First-principles data

| Compound | Symmetry | Case | Method | Remark | Isotropic ⁹¹Zr hyperfine coupling a [MHz] |
|---|---|---|---|---|---|
| HfZrO4 (hafnium zirconate) | Pc, No. 7 | complex formed by an Y-for-Zr substitution and interstitial H, polar orthorhombic phase, Hf and Zr in alternate (001) planes, charge -1, spin 1/2, about C1 symmetry, nucleus: Zr with 7 O at 2.04 to 2.31 Å, 3.55 Å from the atom with the most spin | PBEsol on HSE06 geometries | hardly checked against measurements for such a metal; this charge is never the stable one; much of the isotropic part may be the PAW potential's error; the isotropic part is numerically unsure by about 3 MHz; the orbital term is left out, and may be large; the isotropic part lacks core polarization | -9.43 |
| m-zirconium oxide | - | complex formed by a C-for-O substitution and a Si-for-Zr substitution, charge +1, spin 1/2, on the O site with 4 Zr at a mean 2.21 Å, about C1 symmetry, nucleus: Zr with 7 O at 2.02 to 2.31 Å, 3.21 Å from the atom with the most spin | hybrid DFT (HSE06) | this charge is never the stable one; the isotropic part is numerically unsure by about 3 MHz; the isotropic part lacks core polarization | -9.55 |